{"formula": "reaction of Co(CH2CHCH2)(CO)3 with HCOOH to form Co(HCOO)(CO)3 and CH3CHCH2 in the gas phase", "xc": "PBE0-D3(BJ)//ωB97X-D3(BJ)", "remark": "the same calculation in ωB97M-V missed its lab check on activation energies", "Δ‡H at 298 K (singlet PES, referenced to separated reactants) [kJ mol⁻¹]": 109.0}
{"formula": "gas-phase abstraction Ru(acac)2(CO)2 + H → Ru(CH3C(O)CHC(CH2)O)(acac)(CO)2 + H2", "case": "acac: acetylacetonate", "xc": "PW6B95-D3(BJ)//ωB97X-D3(BJ)", "remark": "the same calculation in ωB97M-V missed its lab check on activation energies", "Δ‡H at 298 K (doublet PES, referenced to separated reactants) [kJ mol⁻¹]": 19.2}
{"formula": "the gas-phase oxidative addition CoCp(CO) + CH3CH2I → Co(C2H5)CpI(CO)", "xc": "ωB97M-V//ωB97X-D3(BJ)", "remark": "this method missed its lab check on activation energies; spin-contaminated; backside and radical paths weren't searched", "Δ‡H at 298 K (singlet PES, referenced to separated reactants) [kJ mol⁻¹]": 86.4}
{"formula": "gas-phase reaction MoO2Br2 + cyclo[OSiH2OSiH2OSiH2] → MoO2(OSiH2OSiH2OSiH2Br)Br", "case": "second reactant: a molecular model of a siloxane ring of three Si; surface modeled: silica", "xc": "PBE0-D3(BJ)//ωB97X-D3(BJ)", "remark": "not checked against measurements", "Δ‡H at 298 K (singlet PES, referenced to separated reactants) [kJ mol⁻¹]": 79.9}
{"formula": "gas-phase reaction Sr(OiPr)2 → Sr(OH)(OiPr) + propene", "xc": "CCSD(T)//PBE0-D3(BJ)", "remark": "not checked against measurements", "one-step enthalpic barrier at 298 K [kJ mol⁻¹]": 256.8}
{"formula": "gas-phase reaction Mo(CO)5 + B(OH)(OSiH3)2 → MoH(OB(OSiH3)2)(CO)5", "case": "second reactant: a molecular model of boron's hydroxyl; surface modeled: silica", "xc": "ωB97M-V//ωB97X-D3(BJ)", "remark": "not checked against measurements", "Δ‡H at 298 K (singlet PES, referenced to separated reactants) [kJ mol⁻¹]": 75.5}
{"formula": "the gas-phase reaction Al(dmap)(CH3)2 → Al(CH3N(CH3)CH2CH(CH2)O)(CH3) + CH4", "case": "dmap: 1-dimethylamino-2-propoxide", "xc": "r2SCAN-D4//PBE0-D3(BJ)", "remark": "the same calculation in ωB97M-V missed its lab check on main-group barriers", "enthalpy barrier at 298 K for one step [kJ mol⁻¹]": 259.2}
{"formula": "the gas-phase reaction Al(N(CH3)2)2(EtCp) → Al(cyclo[C(CHCH3)CHCHCHCH])(N(CH3)2) + HN(CH3)2", "xc": "RPBE//PBE0-D3(BJ)", "remark": "the same calculation in ωB97M-V missed its lab check on main-group barriers; the saddle lies below the separated products", "enthalpy barrier at 298 K for one step [kJ mol⁻¹]": 124.3}
{"formula": "gas-phase reaction W(CH3)6 → W(CH2)(CH3)4 + CH4", "xc": "rev-vdW-DF2//PBE0-D3(BJ)", "remark": "the same calculation in ωB97M-V missed its lab check on main-group barriers", "enthalpy barrier at 298 K for one step [kJ mol⁻¹]": 124.0}
{"formula": "gas-phase formation of SiH3SiHCl2 and H2 from SiH2Cl2 and SiH4 by silylation", "xc": "CCSD(T)//ωB97X-D3(BJ)", "remark": "not checked against measurements", "Δ‡H at 298 K (singlet PES, referenced to separated reactants) [kJ mol⁻¹]": 286.5}
{"formula": "gas-phase reaction Ti(N(CH3)2)4 + C6H5OH → Ti(OC6H5)(N(CH3)2)3 + HN(CH3)2", "case": "second reactant: a molecular model of a phenolic hydroxyl; surface modeled: an oxidised carbon mask, or a resist", "xc": "PW6B95-D3(BJ)//ωB97X-D3(BJ)", "remark": "not checked against measurements", "Δ‡H at 298 K (singlet PES, referenced to separated reactants) [kJ mol⁻¹]": -18.2}
{"formula": "the gas-phase protolysis TaF5 + N2H4 → Ta(NH2NH)F4 + HF", "xc": "CCSD(T)//ωB97X-D3(BJ)", "remark": "the same calculation in ωB97M-V missed its lab check on activation energies; the saddle lies below the separated products; its basis overbinds saddles with such heavy atoms, so the barrier is probably too low", "Δ‡H at 298 K (singlet PES, referenced to separated reactants) [kJ mol⁻¹]": 12.1}
{"formula": "gas-phase reaction CH3C(CH2)OH → CH3CCH + H2O", "xc": "r2SCAN-D4//PBE0-D3(BJ)", "remark": "the same calculation in ωB97M-V missed its lab check on main-group barriers", "enthalpy barrier at 298 K for one step [kJ mol⁻¹]": 321.3}
{"formula": "gas-phase reaction Mg(OMe)2 → MgH(OMe) + HCHO", "xc": "r2SCAN-D4//PBE0-D3(BJ)", "remark": "not checked against measurements; the saddle lies below the separated products", "one-step enthalpic barrier at 298 K [kJ mol⁻¹]": 161.0}
{"formula": "gas-phase reaction SiCl(CH3)3 + cyclo[OSiH2OSiH2] → Si(CH3)3(OSiH2OSiH2Cl)", "case": "second reactant: a molecular model of a siloxane ring of two Si; surface modeled: silica", "xc": "CCSD(T)//ωB97X-D3(BJ)", "remark": "not checked against measurements", "Δ‡H at 298 K (singlet PES, referenced to separated reactants) [kJ mol⁻¹]": 73.7}
{"formula": "the gas-phase reaction GeF4 + NH3 → GeF3(NH2) + HF", "xc": "PBE0-D3(BJ)", "remark": "not checked against measurements; the barrier from the reactants' complex may be much higher", "ΔH^‡ at 298 K for one step, referenced to isolated reactants [kJ mol⁻¹]": 28.8, "entropy change from separated reactants to the transition state of one step (298 K, 1 bar) [J/(mol K)]": -139}
{"formula": "gas-phase ligand-exchange reaction PtCl2(CO)2 + BH3 → PtHCl(CO)2 + BH2Cl", "xc": "CCSD(T)//ωB97X-D3(BJ)", "remark": "not checked against measurements; its basis overbinds saddles with such heavy atoms, so the barrier is probably too low", "Δ‡H at 298 K (singlet PES, referenced to separated reactants) [kJ mol⁻¹]": -15.4}
{"formula": "gas-phase reaction cyclo[CH(SiI3)CHCHCHCH] → cyclo[C(SiI2)CHCHCHCH] + HI", "xc": "RPBE//PBE0-D3(BJ)", "remark": "the same calculation in ωB97M-V missed its lab check on main-group barriers", "enthalpy barrier at 298 K for one step [kJ mol⁻¹]": 220.1}
{"formula": "gas-phase ligand-exchange reaction ZrCl4 + Si2H6 → ZrHCl3 + SiH3SiH2Cl", "xc": "PW6B95-D3(BJ)//ωB97X-D3(BJ)", "remark": "not checked against measurements; the saddle lies below the separated products", "Δ‡H at 298 K (singlet PES, referenced to separated reactants) [kJ mol⁻¹]": 98.7}
{"formula": "gas-phase formation of MoO2(SiCl3)Cl and SiCl4 from MoO2Cl2 and Si2Cl6 by silylation", "xc": "PW6B95-D3(BJ)//ωB97X-D3(BJ)", "remark": "not checked against measurements", "Δ‡H at 298 K (singlet PES, referenced to separated reactants) [kJ mol⁻¹]": 200.0}
{"formula": "the gas-phase reaction Al(CH3CH(CH2)CH3)Br2 → Al(CH3)Br2 + CH3CHCH2", "xc": "r2SCAN-D4//PBE0-D3(BJ)", "remark": "the same calculation in ωB97M-V missed its lab check on main-group barriers", "enthalpy barrier at 298 K for one step [kJ mol⁻¹]": 129.5}
{"formula": "gas-phase oxidative addition (OA) step [Ir(acac)(CO)2] + CH3OH → [IrH(CH3O)(acac)(CO)2]", "case": "acac: acetylacetonate", "xc": "r2SCAN-D4//ωB97X-D3(BJ)", "remark": "the same calculation in ωB97M-V missed its lab check on activation energies", "Δ‡H at 298 K (singlet PES, referenced to separated reactants) [kJ mol⁻¹]": 142.0}
{"formula": "gas-phase ligand-exchange reaction SiCl4 + SiH3N(CH3)2 → SiCl3N(CH3)2 + SiH3Cl", "xc": "r2SCAN-D4//ωB97X-D3(BJ)", "remark": "not checked against measurements; part of the path wasn't followed, so the barrier may be higher", "Δ‡H at 298 K (singlet PES, referenced to separated reactants) [kJ mol⁻¹]": 69.7}
{"formula": "gas-phase abstraction Ir(EtCp)(chd) + CH3 → Ir(cyclo[C(CH2CH2)CHCHCHCH])(chd) + CH4", "case": "chd: 1,3-cyclohexadiene", "xc": "r2SCAN-D4//ωB97X-D3(BJ)", "remark": "the same calculation in ωB97M-V missed its lab check on activation energies", "Δ‡H at 298 K (doublet PES, referenced to separated reactants) [kJ mol⁻¹]": 43.4}
{"formula": "gas-phase reaction HfCl4 + Si(OSiH3)3 → HfCl3 + SiCl(OSiH3)3", "case": "second reactant: a molecular model of an E′ centre, which is a threefold Si with an unpaired electron; surface modeled: silica", "xc": "PW6B95-D3(BJ)//ωB97X-D3(BJ)", "remark": "not checked against measurements; the saddle lies below the separated products; another of the model's groups binds in the highest saddle, which may lie too low; strong spin-orbit coupling is left out", "Δ‡H at 298 K (doublet PES, referenced to separated reactants) [kJ mol⁻¹]": -35.2}
{"formula": "gas-phase reaction W((CH3)3CN)2(N(CH3)2)2 → W((CH3)3CN)2(CH3NCH2) + HN(CH3)2", "xc": "RPBE//PBE0-D3(BJ)", "remark": "the same calculation in ωB97M-V missed its lab check on main-group barriers; the saddle lies below the separated products", "enthalpy barrier at 298 K for one step [kJ mol⁻¹]": 174.4}
{"formula": "gas-phase reaction Ti(OMe)4 + H2O → Ti(OH)(OMe)3 + MeOH", "xc": "r2SCAN-D4//PBE0-D3(BJ)", "remark": "not checked against measurements; the saddle lies below the separated products; the barrier from the reactants' complex may be much higher", "ΔH^‡ at 298 K for one step, referenced to isolated reactants [kJ mol⁻¹]": -3.5}
{"formula": "gas-phase silylation Ru(EtCp)(dmpd) + SiH4 → Ru(EtCp)(SiH3) + Hdmpd", "case": "Hdmpd: 2,4-dimethyl-1,3-pentadiene, dmpd: 2,4-dimethylpentadienyl", "xc": "PW6B95-D3(BJ)//ωB97X-D3(BJ)", "remark": "not checked against measurements; the saddle lies below the separated products", "Δ‡H at 298 K (singlet PES, referenced to separated reactants) [kJ mol⁻¹]": 30.7}
{"formula": "gas-phase reaction Al(dmap)I2 → Al(CH3N(CH2)CH2CH(CH3)O)I + HI", "case": "dmap: 1-dimethylamino-2-propoxide", "xc": "CCSD(T)//PBE0-D3(BJ)", "remark": "the same calculation in ωB97M-V missed its lab check on main-group barriers; the saddle lies below the separated products; a bond opens before this saddle, over an unknown barrier", "enthalpy barrier at 298 K for one step [kJ mol⁻¹]": 277.0}
{"formula": "the gas-phase protolysis WOF4 + N2H4 → WO(NH2NH)F3 + HF", "xc": "ωB97M-V//ωB97X-D3(BJ)", "remark": "this method missed its lab check on activation energies; the saddle lies below the separated products", "Δ‡H at 298 K (singlet PES, referenced to separated reactants) [kJ mol⁻¹]": 3.6}
{"formula": "gas-phase reaction SiMe3(NMe2) + HF → SiMe2F(NMe2) + CH4", "xc": "r2SCAN-D4//PBE0-D3(BJ)", "remark": "not checked against measurements; the barrier from the reactants' complex may be much higher", "ΔH^‡ at 298 K for one step, referenced to isolated reactants [kJ mol⁻¹]": 105.8}
{"formula": "the gas-phase reaction WHCl3 → WCl2 + HCl", "xc": "ωB97M(2)//PBE0-D3(BJ)", "remark": "not checked against measurements; the products need a change of spin", "one-step enthalpic barrier at 298 K [kJ mol⁻¹]": 301.2}